Calculations on TaW4Cr4 [I4/mmm] (+2% biaxial strain in the (001) plane) with r2SCAN yield a theoretical E$_{gap}$ of 0.0 eV. With PBEsol, we obtain for Pt$_3$AgCu$_4$ [#25] a theoretical E$_{gap}$ of 0.0 eV.